Computed values

When the etch step (*O)SiF3 + CHF3(g) → *OCHF2 + SiF4(g) (CHF3 breaking the last Si-O back bond; once the site has reacted with 1 HF) on geminal-silanol-terminated α-quartz SiO<sub>2</sub>(0001) (9.7 OH nm⁻²) (1.44 nm² cell) is calculated with r²SCAN+rVV10, the new O-C bond length in the product is 1.33 angstrom.